Computed values

[HSE06 on r2SCAN geometries] amorphous In-Ga-Zn oxide (In:Ga:Zn = 2:1:3), Zn atom (neighbours O at 1.91, 1.95, 2.12, 2.24 and 2.31 Å; nearest metal Zn at 2.67 Å; 3.49 Å from the defect) at an O vacancy (charge +2; the missing O was bonded to 3 In and 1 Zn; nearest metals In at 2.3 Å, In at 2.3 Å, In at 2.4 Å, Zn at 2.8 Å and Zn at 3.3 Å) (remark: such values missed their lab check; a learned potential made the glass): ⁶⁷Zn quadrupolar coupling constant C_Q = -16.5 MHz, electric-field-gradient (EFG) asymmetry η = 0.57
[HSE06 on r2SCAN geometries] a-In-Zn-O (cation ratio In:Zn = 1:3), Zn atom (bonded to 3 O; to 4 O without the defect; 2.61 Å from the defect) at an O vacancy holding one H (charge +1; as H on metal; the missing O was bonded to 3 In and 1 Zn; nearest metals In at 2.0 Å, In at 2.3 Å, Zn at 2.6 Å, In at 2.7 Å and In at 3.6 Å) (remark: such values missed their lab check; a learned potential made the glass): ⁶⁷Zn quadrupolar coupling constant C_Q = 38.5 MHz
[LAK on r2SCAN geometries] non-crystalline In–Ga–Zn oxide with [In]:[Ga]:[Zn] = 1:3:6, Zn atom (bonded to 4 O at 1.91 to 2.01 Å), no defects, quench #6 (remark: such values missed their lab check; a learned potential made the glass): ⁶⁷Zn quadrupolar coupling constant C_Q = 13.9 MHz
[LAK on r2SCAN geometries] amorphous In-Ga-Zn oxide (In:Ga:Zn = 1:1:2), Zn atom (neighbours O at 1.96, 2.00 and 2.01 Å; H at 1.60 Å; nearest metal Zn at 2.73 Å; 1.6 Å from the defect) at an O vacancy holding one H (charge -1; as H on metal; the missing O was bonded to 1 Ga and 2 Zn; nearest metals Zn at 1.6 Å, Ga at 1.7 Å, Zn at 2.1 Å, Zn at 3.2 Å and Ga at 3.3 Å) (remark: such values missed their lab check; a learned potential made the glass; it may ionize in a larger cell; metals trap two of the electrons, and in HSE06 such forms are almost never as stable as charge +1): ⁶⁷Zn quadrupolar coupling constant C_Q = -19.8 MHz, electric-field-gradient (EFG) asymmetry η = 0.65
[r2SCAN] amorphous In-Zn oxide (In:Zn = 2:1), Zn atom (bonded to 5 O; 3.46 Å from the defect) at interstitial H (charge -1; as H on metal; nearest metals In at 1.9 Å, In at 2.0 Å, In at 2.2 Å, In at 3.0 Å and Zn at 3.3 Å) (remark: such values missed their lab check; a learned potential made the glass; usually not the lowest form at this charge; includes a lasting rearrangement of the glass): ⁶⁷Zn quadrupolar coupling constant C_Q = 9.6 MHz, electric-field-gradient (EFG) asymmetry η = 0.81
[r2SCAN] a-In-Zn-O (cation ratio In:Zn = 1:1), Zn atom (bonded to 4 O; 2.54 Å from the defect) at an O vacancy with one H 2.0 Å away (charge -1; as H on metal; the missing O was bonded to 1 In and 3 Zn; the metals nearest to the vacant site are In at 1.6 Å, Zn at 1.9 Å, Zn at 2.1 Å, Zn at 2.6 Å and Zn at 3.3 Å) (remark: such values missed their lab check; a learned potential made the glass; it may ionize in a larger cell; metals trap two of the electrons, and in HSE06 such forms are almost never as stable as charge +1): ⁶⁷Zn quadrupolar coupling constant C_Q = 22.2 MHz, electric-field-gradient (EFG) asymmetry η = 0.15
[LAK on r2SCAN geometries] amorphous In-Ga-Zn oxide (In:Ga:Zn = 5:1:6), Zn atom (bonded to 4 O at 1.90 to 2.06 Å), defect-free, quenched sample 5 (remark: such values missed their lab check; a learned potential made the glass): ⁶⁷Zn quadrupolar coupling constant C_Q = 19.7 MHz
[r2SCAN with semicore states] a-In-Zn-O (cation ratio In:Zn = 1:2), Zn atom (bonded to 4 O at 1.95 to 2.07 Å) (the lower in coupling of 2 such), no defects, quench #6 (remark: such values missed their lab check; a learned potential made the glass; the sign means little, as η is near 1): ⁶⁷Zn quadrupolar coupling constant C_Q = -17.5 MHz
[HSE06 on r2SCAN geometries] a-In-Zn-O (cation ratio In:Zn = 1:5), Zn atom (bonded to 4 O; 2.40 Å from the defect) at interstitial H (charge -1; as H on metal; nearest metals Zn at 1.6 Å, Zn at 1.7 Å, Zn at 2.4 Å, Zn at 2.5 Å and In at 3.1 Å) (remark: such values missed their lab check; a learned potential made the glass; usually not the lowest form at this charge): ⁶⁷Zn quadrupolar coupling constant C_Q = -27.6 MHz
[r2SCAN] a-Ga-Zn-O (cation ratio Ga:Zn = 1:5), Zn atom (bonded to 4 O; 3.09 Å from the defect) at an O vacancy holding one H (charge -1; as H on metal; the missing O was bonded to 1 Ga and 3 Zn; nearest metals Ga at 1.7 Å, Zn at 1.8 Å, Zn at 2.3 Å, Zn at 2.6 Å and Zn at 3.1 Å) (remark: such values missed their lab check; a learned potential made the glass; it may ionize in a larger cell; metals trap two of the electrons, and in HSE06 such forms are almost never as stable as charge +1): ⁶⁷Zn quadrupolar coupling constant C_Q = 18.3 MHz, electric-field-gradient (EFG) asymmetry η = 0.85
[LAK on r2SCAN geometries] non-crystalline In–Ga–Zn oxide with [In]:[Ga]:[Zn] = 1:3:2, Zn atom (bonded to 4 O at 1.94 to 2.06 Å), no defects, quench #8 (remark: such values missed their lab check; a learned potential made the glass): ⁶⁷Zn quadrupolar coupling constant C_Q = -18.7 MHz
[HSE06 on r2SCAN geometries] non-crystalline In–Ga–Zn oxide with [In]:[Ga]:[Zn] = 2:1:2, Zn atom (bonded to 4 O; 3.65 Å from the defect) at an O vacancy (charge +2; the missing O was bonded to 2 In and 1 Ga; nearest metals Ga at 2.0 Å, In at 2.4 Å, In at 2.4 Å, Zn at 3.1 Å and Ga at 3.3 Å) (remark: such values missed their lab check; a learned potential made the glass): ⁶⁷Zn quadrupolar coupling constant C_Q = 16.4 MHz
[HSE06 on r2SCAN geometries] amorphous Ga-Zn oxide (Ga:Zn = 1:1), Zn atom (bonded to 4 O; 2.44 Å from the defect) at interstitial H (charge +1; as a hydroxyl; nearest metals Zn at 2.4 Å, Zn at 2.4 Å, Zn at 2.4 Å, Zn at 2.7 Å and Ga at 2.7 Å) (remark: such values missed their lab check; a learned potential made the glass): ⁶⁷Zn quadrupolar coupling constant C_Q = 24.4 MHz
[r2SCAN] a-In-Zn-O (cation ratio In:Zn = 5:1), Zn atom (bonded to 4 O; 3.56 Å from the defect) at interstitial H (charge -1; as H on metal; nearest metals In at 1.8 Å, In at 2.2 Å, In at 2.8 Å, In at 3.0 Å and In at 3.3 Å) (remark: such values missed their lab check; a learned potential made the glass; the structure isn't a minimum in HSE06; usually not the lowest form at this charge): ⁶⁷Zn quadrupolar coupling constant C_Q = -14.7 MHz, electric-field-gradient (EFG) asymmetry η = 0.12
[LAK on r2SCAN geometries] a-Ga-Zn-O (cation ratio Ga:Zn = 1:2), Zn atom (bonded to 4 O at 1.91 to 2.04 Å), no defects, quench #3 (remark: such values missed their lab check; a learned potential made the glass): ⁶⁷Zn quadrupolar coupling constant C_Q = 16.2 MHz